{"compound": "face-centered cubic elemental ruthenium(001)", "system": "t_film = 16.9 Å", "method": "PET-OMat-S (machine-learned potential)", "γ_surf [J/m^2]": 2.96}
{"compound": "MgCd₃SSe₃(11-20)", "space_group": "R3m, #160", "system": "t_film = 10.6 Å", "method": "SevenNet-l3i5 (machine-learned potential)", "γ_surf [J/m^2]": 0.34}
{"compound": "CdHg2Te3", "space_group": "P3m1", "system": "(11-20) surface, 6.9 Å film", "method": "DFT (LDA)", "remark": "doubtful: it includes the strain energy of another functional's geometry", "γ_surf [J/m^2]": 0.35}
{"compound": "NbP (niobium monophosphide)", "space_group": "I4₁md, #109", "system": "(110) surface plane, t_film = 4.7 Å", "method": "DFT (PBE)", "γ_surf [J/m^2]": 1.99}
{"compound": "GeSi₂C₂Sn(010)", "space_group": "Cm, #8", "system": "t_film = 3.4 Å", "method": "DFT (PBEsol)", "γ_surf [J/m^2]": 0.94}
{"compound": "RuNiSi₂(100)", "space_group": "Pmn2₁, #31", "system": "t_film = 7.5 Å", "method": "PET-OMat-S (machine-learned potential)", "γ_surf [J/m^2]": 1.81}
{"compound": "orthorhombic tridymite (SiO2)", "space_group": "C2221", "system": "(110) surface, 4.4 Å film", "measured": "SiO2 (amorphous): mean surface energy 0.26 J/m² (296 K, total surface energy (enthalpy), heat of solution)", "method": "DFT (LDA)", "remark": "doubtful: it includes the strain energy of another functional's geometry", "γ_surf [J/m^2]": 0.65}
{"compound": "TaW(010)", "space_group": "Cmme, #67", "system": "t_film = 6.9 Å", "method": "EAM (force field)", "γ_surf [J/m^2]": 2.24}